First-principles data

crystal & symmetry & system & functional & remark & ΔE$_f$ [eV] \\
\hline
α-sodium aluminate & R-3m & neutral vacant O site, biaxial ε$_∥$ = +1.2%, (0001) plane in the ordered lattice's basis, cell size 28 atoms, μ$_i$ at pure-element values & RPBE & doubtful: it includes the strain energy of another functional's geometry & 6.31 \\
TaTiSi$_2$ (tantalum titanium silicide) & R-3m & neutral vacant Ta site, pure-element reservoirs, 28-atom supercell & SevenNet-0 (machine-learned potential) & - & 0.10 \\